Calculated properties

Compound	Symmetry	System	Functional	Remark	Result
Al2 In5 Sb7	P1	neutral In-site vacancy (site 3 of 5), 42-atom cell	r2SCAN+D3(BJ)	-	total spin magnetic moment of the cell 1 μ_B; highest spin magnetic moment among all atomic sites 0.267 μ_B
ScGe2	Cmcm	As substituting for Ge (next to 2 Ge and 6 Sc), 1 in 36	DFT-LDA	doubtful	density of states N(E) averaged over approximately E_F ± 0.4 eV 0.394 states/eV per atom